Crystal, Symmetry, System, Functional, Result
Fe2HfTiO6, "R3, No. 146", -, r2SCAN meta-GGA, "near-Fermi-level density of states (DOS, window half-width ≈ 0.2 eV) 0.603 states/eV per atom; spin polarisation near the Fermi level -18.04 %; maximum atom-resolved spin moment 1.996 μB"
PdAuSn8, C222, -0.8% uniaxial strain along [010], DFT (PBEsol), "near-Fermi-level density of states (DOS, window half-width ≈ 0.2 eV) 0.379 states/eV per atom; strain energy Es 0.325 meV/atom; axial stress under uniaxial loading (tensile positive) -0.532 GPa"